Simulation summary

With HSE, we obtain for Cs2PbSnBrCl5 (space group P4/mmm) (remark: doubtful: it includes the strain energy of another functional's geometry) a ΔE_mix vs. P4/mmm Cs2PbSnBr6 and P4/mmm Cs2PbSnCl6 of -0.920 meV/atom.
With HSE, we obtain for Cs2PbSnBr5Cl (space group Amm2) (remark: doubtful: it includes the strain energy of another functional's geometry) a ΔE_mix vs. P4/mmm Cs2PbSnBr6 and P4/mmm Cs2PbSnCl6 of 0.015 meV/atom.